clean Cu(100) surface, reaction HfCp(NMe2)3 → Hf(C5H5)(NMe2)2* + NMe2* (HfCp(NMe2)3 = (cyclopentadienyl)tris(dimethylamido)hafnium), A = 1.01 nm² per cell by optB88-vdW//r²SCAN+rVV10 (remark: r2SCAN+rVV10 missed its lab check on barriers; crowded by its periodic images; the adsorbed molecule has a nearly broken bond) => activation barrier (from the adsorbed state) 0.71 eV
clean Ru(0001) surface, reaction C3H8N* + H2O → NMe3 + OH* at a full inhibitor layer of trimethylamine (bound by NMe3 → C3H8N* + ½ H2; 3.2 per nm²), A = 1.57 nm² per cell by RPBE//r²SCAN+rVV10 (remark: r2SCAN+rVV10 missed its lab check on layers' densities and losses; includes a rearrangement of the surface) => activation barrier (from the adsorbed state) 1.12 eV
amorphous HfO2 with 6.7×10¹⁴ OH/cm², tris(cyclopentadienyl)lanthanum adsorbed on a full inhibitor layer of (dimethylamino)trimethylsilane (bound by SiMe3(NMe2) + H* → SiC3H9* + C2H7N; 2.5 per nm²), 1.19 nm² supercell, gas pressure 10 Pa by transition-state theory on HSE06-D3(BJ)//r²SCAN+rVV10 (remark: not checked against measurements; one patch of a glass that a learned potential made; with estimated vibrations) => log10 of the equilibrium fractional coverage by the intact molecule, ignoring reactions (250 °C) -2.6
clean Ta(110) surface, reaction MoCl5 → MoCl4* + Cl* at a full inhibitor layer of aniline (bound by aniline → C6H6N* + ½ H2; 2.4 per nm²), A = 1.23 nm² per cell by rev-vdW-DF2//r²SCAN+rVV10 (remark: not checked against measurements; a product has no bond to the surface, and might desorb) => reaction energy (from the separated reactants to the adsorbed products) -1.95 eV